First-principles data

[BEEF-vdW on rev-vdW-DF2 geometries] bare Ir(111), ordered monolayer of the phosphonic acid C6H2F5O3P (R-PO(OH)2 → RPO3H* + ½ H2, R = pentafluorophenyl), 2.62 molecules per nm², 1 per cell (remark: this kind of calculation missed its lab check; such changes were mostly too negative): ΔΦ = -0.50 eV
[BEEF-vdW on rev-vdW-DF2 geometries] adsorbate-free Al(111) surface, ordered monolayer of the phosphonic acid C18H39O3P (R-PO(OH)2 → RPO3H* + ½ H2, R = octadecyl), 4.15 molecules per nm², 2 per cell (remark: this kind of calculation missed its lab check; such changes were mostly too negative; a thicker slab binds a little more weakly): ΔΦ = -1.68 eV
[BEEF-vdW on rev-vdW-DF2 geometries] pristine NiAl(110), ordered monolayer of the phosphonic acid C10H6F17O3P (R-PO(OH)2 → RPO3H* + ½ H2, R = 1H,1H,2H,2H-perfluorodecyl), 2.47 molecules per nm², 2 per cell (remark: this kind of calculation missed its lab check; such changes were mostly too negative): ΔΦ = -0.20 eV
[rev-vdW-DF2] bare rutile TiO2(110), ordered monolayer of the thiol C11H25NS (R-SH → RS* + H*, R = 11-aminoundecyl, H* on a surface anion), 3.49 molecules per nm², 2 per cell (remark: this kind of calculation missed its lab check; sensitive to the slab's thickness; such changes were mostly too negative; protons moved, so the layer isn't quite the equation's product): vacuum level shift ΔE_vac on coating, excluding band bending = -1.33 eV
[BEEF-vdW on rev-vdW-DF2 geometries] adsorbate-free Ni(111) surface, ordered monolayer of the phosphonic acid C18H39O3P (R-PO(OH)2 → RPO3* + H2, R = octadecyl), 3.85 molecules per nm², 1 per cell (remark: this kind of calculation missed its lab check; such changes were mostly too negative): ΔΦ = -0.45 eV
[optB88-vdW on rev-vdW-DF2 geometries] pristine AlN(101̄0), ordered monolayer of the alcohol C8H18O (R-OH → RO* + H*, R = octyl, H* on a surface anion), 2.59 molecules per nm², 2 per cell (remark: this kind of calculation missed its lab check; such changes were mostly too negative): vacuum level shift ΔE_vac on coating, excluding band bending = -0.35 eV
[r2SCAN+rVV10 on rev-vdW-DF2 geometries] Ge(111) with every atop Ge site capped by one H atom, ordered monolayer of the alkyne C14H26 (Ge-H* + R-C≡CH → Ge-CH=CHR*, R = dodecyl), 4.81 molecules per nm², 2 per cell (remark: this kind of calculation missed its lab check; such changes were mostly too negative): vacuum level shift ΔE_vac on coating, excluding band bending = -1.10 eV
[BEEF-vdW on rev-vdW-DF2 geometries] adsorbate-free W(110) surface, ordered monolayer of the sulfonic acid C18H38O3S (R-SO3H → RSO3* + ½ H2, R = octadecyl), 3.54 molecules per nm², 1 per cell (remark: this kind of calculation missed its lab check; such changes were mostly too negative): ΔΦ = -2.97 eV
[rev-vdW-DF2] Si(111) with every atop Si site capped by one H atom, ordered monolayer of the alkene C13H27N (Si-H* + R-CH=CH2 → Si-CH2CH2R*, R = 11-aminoundecyl), 5.21 molecules per nm², 2 per cell (remark: this kind of calculation missed its lab check; such changes were mostly too negative): vacuum level shift ΔE_vac on coating, excluding band bending = -1.69 eV
[optB88-vdW on rev-vdW-DF2 geometries] bare tetragonal W2N(001), of the β-Mo2N type, ordered monolayer of the carboxylic acid C9H18O2 (R-COOH → RCOO* + ½ H2, R = octyl), 3.64 molecules per nm², 2 per cell (remark: this kind of calculation missed its lab check; such changes were mostly too negative; noisy by about 0.05 eV): ΔΦ = -1.34 eV
[BEEF-vdW on rev-vdW-DF2 geometries] bare Ru(0001), ordered monolayer of the sulfonic acid C6H6O3S (R-SO3H → RSO3* + ½ H2, R = phenyl), 3.17 molecules per nm², 1 per cell (remark: this kind of calculation missed its lab check; such changes were mostly too negative): ΔΦ = -2.49 eV
[optB88-vdW on rev-vdW-DF2 geometries] bare Pt(111), ordered monolayer of the sulfonic acid C6H6O3S (R-SO3H → RSO3* + ½ H2, R = phenyl), 5 molecules per nm², 2 per cell (remark: this kind of calculation missed its lab check; such changes were mostly too negative; noisy by about 0.05 eV; includes a rearrangement of the surface): ΔΦ = -2.93 eV